Calculated properties

With r²SCAN, we obtain for LiPd6Bi (P4/mmm) a 450 nm reflectance of 61 %, a 550 nm reflectance of 64 %, a 633 nm reflectance of 64 % and a 650 nm reflectance of 64 %. Calculations on Cs2RbMgCl5 (Immm) with r2SCAN+rVV10 shifted to the HSE06 gap yield a refractive index for 589 nm light polarised parallel to the a-axis of 1.64, a refractive index for 589 nm light polarised parallel to the b-axis of 1.63 and a n (E ∥ c, λ = 589 nm) of 1.65. Calculations on SnAs4S7 (P2_1/m) with r2SCAN+rVV10 yield an average QTAIM atomic volume of Sn of 20.9 Å^3, an average QTAIM atomic volume of As of 18.3 Å^3 and an average QTAIM atomic volume of S of 25.0 Å^3. Calculations on Sr6As2PCl3 (C2/m) with r2SCAN+rVV10 yield an average electron effective mass of 0.46 m_0. With r²SCAN, we obtain for ThMn4Al8 (I4/mmm) a Fermi-level DOS projected onto Th 6d orbitals (per eV per Th atom) of 0.45, a Fermi-level DOS projected onto Th 5f orbitals (per eV per Th atom) of 0.28, a Fermi-level DOS projected onto Mn 3d orbitals (per eV per Mn atom) of 0.68 and a Fermi-level DOS projected onto Al 3p orbitals (per eV per Al atom) of 0.18. With r2SCAN with spin–orbit coupling, we obtain for LuVO4 (Cmcm) a spin splitting of the valence band of 0.00 meV, a valence-band spin-splitting strength α_v of 0.00 eV Å, a conduction-band spin splitting of 0.00 meV and a spin-splitting coefficient α for conduction electrons of 0.00 eV Å. With r²SCAN, we obtain for Au2ZnAl2 (Pmmn) a spectral position of the reflectivity minimum of 410 nm and a reflectance at the dip of 53 %. With r2SCAN shifted to the HSE06 gap, we obtain for Cs2MgSn (Cmcm) a calculated offset of the absorption onset above the band gap of 0.43 eV, an absorption threshold for vertical transitions at α = 10 μm⁻¹ of 1.53 eV, a direct absorption coefficient at 589 nm of 49 per μm and an ideal solar cell efficiency η (thickness L = 0.5 μm, direct absorption) of 19.0 %. With HSE, we obtain for Ca2MgF6 (P4_2/mnm) a calculated E_g (direct) of 9.04 eV and a calculated E_g^SOC of 9.04 eV. Calculations on Zr3Ir2PdZn2Al (Amm2) with r²SCAN yield a principal component of the electric field gradient at the palladium site of 6.10 ×10²¹ V/m², an EFG asymmetry parameter η at the Pd site of 0.47, a modulus of the palladium nuclear quadrupole coupling e²Qq/h of 97.3 MHz, a highest Pd NQR frequency of 28.1 MHz, a principal component of the electric field gradient at the zinc site of 2.69 ×10²¹ V/m² and an EFG asymmetry parameter η at the Zn site of 0.40. With HSE, we obtain for AgIrS2 (R-3m) a calculated E_g (direct) of 2.14 eV, a calculated E_g^SOC of 1.85 eV and a calculated direct band gap with SOC of 2.13 eV. Calculations on Sr2LaCu3O6 (P4/mmm) with r2SCAN shifted to the HSE06 gap yield a calculated offset of the absorption onset above the band gap of 0.55 eV, an absorption threshold for vertical transitions at α = 10 μm⁻¹ of 3.48 eV, a direct absorption coefficient at 589 nm of 0.00 per μm and an ideal solar cell efficiency η (thickness L = 0.5 μm, direct absorption) of 4.3 %.